Compound  Symmetry  Case  Theory  Remark  Result
SiO2(101) (α-cristobalite) with a surface hydroxyl density of 4.9 nm⁻² in the form of single silanols  -  etch step (*O)2ZrF2 + HF(g) → (*O)ZrF3···*OH (HF adding across the Zr-O back bond; once the site has reacted with 1 HF; Zr in place of the reacting Si atom; the site also has a dative bond to *OH), 1.63 nm^2 surface supercell  transition-state theory on RPBE//r²SCAN+rVV10  r2SCAN+rVV10 missed its lab check on barriers  log10 of the rate per empty site in s⁻¹ for gas-phase reactant at 1 Torr crossing the barrier at 600 °C 2.7
H/Si(110) surface, H-covered everywhere but the reaction site  -  reaction SiH3* + H* → SiH2* + H2(g) (elimination from an adsorbed fragment; the group's H leaves with the other site's H) at two bonded surface atoms (Ge-SiH3 and Ge-H), periodic surface cell, 1.25 nm²  HSE06-D3(BJ)//r²SCAN+rVV10 with a ωB97M-V cluster correction  not checked against measurements; the path's product lies well above the lowest  reaction energy including product desorption 2.24 eV; reaction energy ΔE before by-product desorption, products adsorbed 2.16 eV; desorption energy of the gas-phase product 0.08 eV
gaseous WCl2  -  name: tungsten dichloride  ωB97M-V//ωB97X-D3(BJ)  the singlet is spin-contaminated, so the true gap may differ much; a ground state's spin is unsure  quintet-to-singlet electronic energy change 0.38 eV
Si–O bond cleavage in Si(OH)3-OSiH3 (SiO2 cluster model) by OH⁻ and N(CH3)4⁺ in aqueous solution  -  3 additional explicit water molecules, 1 M preassociated etchant, associative pathway  r²SCAN-D4/SMD//B3LYP-D4  this method missed its lab check  maximum Gibbs energy rise from the reactants or any minimum to a later transition state at 25 °C 53.4 kJ/mol; base-10 logarithm of the per-bond Eyring rate in s⁻¹ at 25 °C and a pre-associated etchant concentration of 1 mol L⁻¹ 3.4
Cl atom loss from gaseous PCl2Br to form PClBr  -  -  r²SCAN-D4//ωB97X-D3(BJ)  not checked against measurements  bond dissociation energy (BDE) at 0 K 3.20 eV
RuCp2 adsorbed on Ge(100)-(2×1), with one H on each dimer atom  -  molecular adsorption, coverage 0.78 nm⁻²  r²SCAN+rVV10  not checked against measurements  E_ads (negative for stable adsorption) -0.56 eV
clean (10-10)-oriented GaN surface  -  reaction Zn (adatom) + Ga (top layer) → Zn (top layer) + Ga (adatom) (an adatom's exchange into the top layer), periodic surface cell, 1.32 nm²  r²SCAN+rVV10  not checked against measurements  reaction energy, E(products) − E(reactants) -0.11 eV
zincblende GaAs  No. 216  vanadium atom occupying a Ga lattice site, overall spin moment 2 μB when the defect charge is 0, 3 μB when it is -1  DD-r²SCAN  -  (−/0) defect level above the top of the valence band 1.22 eV; (−/0) defect level below the bottom of the conduction band 0.13 eV